gaseous SiCl3Br, name: bromotrichlorosilane
functional: binary-encounter-Bethe (BEB) theory on Hartree-Fock orbitals with an ωB97M-V threshold
remark: not checked against measurements
σ_ion (total, electron impact, 100 eV): 14.3 Å²
σ_ion (total, electron impact, 200 eV): 11.0 Å²
σ_ion (total, electron impact, 500 eV): 6.28 Å²
σ_ion (total, electron impact, 1000 eV): 3.75 Å²

regular Si-Si bond with added H and Cl near the interface of SiO2 on Si(001) (model 2), 1.9 Å into the Si from interface 1
functional: DFT-HSE06
remark: one site in one model
net spin moment of the cell at charge 0: 0.00 μ_B